Simulation summary

We ran r²SCAN+rVV10 on the etch step Br2(g) → Br (held as an anion, near the surface but with no covalent bond to it) + Br (on its neighbour Si and the site's own Si), with the surface's Si-Si (the named bond) parted (the first reaction of Br2 near the Si-Si back bond of (*Si)2SiBr2; once the site has reacted with 1 Br2) on Si(100)-(2×1):Br with one Br on each dimer atom (lateral cell area of 1.18 nm²) (remark: includes the strain of a crowded layer; one ligand starts as a bridge to another atom) and found that its ΔZPE of activation from the adsorbed state is -0.02 eV, its zero-point correction to the apparent activation barrier, measured from the separated reactants is -0.01 eV, its zero-point correction to the adsorption energy before reaction is 0.01 eV and its reaction ZPE change, ΔZPE_rxn (product minus separated reactants) is 0.02 eV. When the reaction O-WCl4* + AlMe3 → O-WMeCl3* + AlMe2Cl (ligand swap with a co-reactant; following O-H* + WCl5 → O-WCl4* + HCl; the grafted W is bonded to one O and one OH of the surface) on α-cristobalite SiO2(101) with 4.9 single silanols per nm² (1.63 nm² cell) is calculated with r²SCAN+rVV10, the zero-point vibrational energy (ZPVE) correction to the barrier height, measured from the adsorbed state is 0.00 eV, the ΔZPE of the transition state relative to the separated reactants is 0.02 eV, the zero-point energy correction to the adsorption energy before reaction is 0.03 eV and the zero-point vibrational energy (ZPVE) correction to the reaction energy between separated reactants and separated products is 0.01 eV.